DFT results

When La on Zr's site next to Y on Zr's site in monoclinic ZrO2 in P21/c (charge -1, spin 1/2, about C1 symmetry, nucleus: Zr with 7 O at 2.02 to 2.37 Å, 2.08 Å from the atom with the most spin) is calculated with PBEsol on HSE06 geometries (remark: this charge is never the stable one; the isotropic part is numerically unsure by about 3 MHz; the isotropic part lacks core polarization), the isotropic ⁹¹Zr hyperfine coupling a is 10.1 MHz. When a Ga substitutional on Hf next to a W substitutional on Hf in ordered Hf0.5Zr0.5O2 in Pc (polar orthorhombic phase, Hf and Zr in alternate (001) planes, charge -1, spin 1, about C1 symmetry, nucleus: Zr with 7 O at 2.08 to 2.29 Å, 3.38 Å from the atom with the most spin) is calculated with r²SCAN on HSE06 geometries (remark: hardly checked against measurements for such a metal; the isotropic part is numerically unsure by about 3 MHz; the isotropic part lacks core polarization; in a test radical the isotropic part was over 25% off the all-electron value), the isotropic ⁹¹Zr hyperfine coupling a is -5.45 MHz. When an O substitutional on N next to a Zr substitutional on Al in aluminum nitride (charge -1, spin 1/2, about Cs symmetry, nucleus: Zr with 1 O at 2.11 Å and 4 N at 2.11 to 2.80 Å, part of the defect and with the most spin) is calculated with r²SCAN on HSE06 geometries (remark: hardly checked against measurements for such a metal; much of the isotropic part may be the PAW potential's error; the isotropic part is numerically unsure by about 3 MHz; the orbital term is left out, and may be large; the isotropic part lacks core polarization; in a test radical the isotropic part was over 25% off the all-electron value), the isotropic ⁹¹Zr hyperfine coupling a is -1.38 MHz. We ran r²SCAN on HSE06 geometries on a Cl substitutional on O next to a Zr substitutional on Al in α-aluminium oxide (charge 0, spin 1, about C1 symmetry, nucleus: Zr with 5 O at 2.11 to 2.31 Å and 1 Cl at 2.35 Å, part of the defect and with the most spin) (remark: hardly checked against measurements for such a metal; the ground state is unsure; much of the isotropic part may be the PAW potential's error; the isotropic part is numerically unsure by about 3 MHz; the orbital term is left out, and may be large; the isotropic part lacks core polarization; in a test radical the isotropic part was over 25% off the all-electron value) and found that its isotropic ⁹¹Zr hyperfine coupling a is 107 MHz. We ran PBEsol on HSE06 geometries on a Nb substitutional on Hf next to a Zr substitutional on Hf in monoclinic hafnium dioxide (charge -1, spin 1, about C1 symmetry, nucleus: Zr with 7 O at 1.99 to 2.28 Å, part of the defect, 3.92 Å from the atom with the most spin) (remark: hardly checked against measurements for such a metal; the isotropic part is numerically unsure by about 3 MHz; the isotropic part lacks core polarization) and found that its isotropic ⁹¹Zr hyperfine coupling a is 2.91 MHz. We ran PBEsol on HSE06 geometries on a Zr substitutional on Y next to a native O interstitial in cubic yttrium(III) oxide (charge 0, spin 1/2, on the Y site with 6 O at a mean 2.28 Å, about C1 symmetry, nucleus: Zr with 7 O at 2.12 to 2.25 Å, part of the defect, 2.12 Å from the atom with the most spin) (remark: this charge is never the stable one; the isotropic part is numerically unsure by about 3 MHz; the isotropic part lacks core polarization) and found that its isotropic ⁹¹Zr hyperfine coupling a is 11.7 MHz. We ran HSE06 on P on Si's site next to a vacancy of Zr in ZrSiO4 in I41/amd (charge 0, spin 1/2, about C1 symmetry, nucleus: Zr with 8 O at 1.97 to 2.38 Å, 2.38 Å from the atom with the most spin) (remark: this charge is never the stable one; the isotropic part is numerically unsure by about 3 MHz; the isotropic part lacks core polarization) and found that its isotropic ⁹¹Zr hyperfine coupling a is 7.43 MHz. When a Zr substitutional on Si next to a F interstitial in quartz (silicon dioxide) in P3221 (charge 0, spin 1/2, about C1 symmetry, nucleus: Zr with 4 O at 1.91 to 2.16 Å and 1 F at 2.07 Å, part of the defect, 2.16 Å from the atom with the most spin) is calculated with r²SCAN on HSE06 geometries (remark: the isotropic part is numerically unsure by about 3 MHz; the isotropic part lacks core polarization; in a test radical the isotropic part was over 25% off the all-electron value), the isotropic ⁹¹Zr hyperfine coupling a is 14.9 MHz.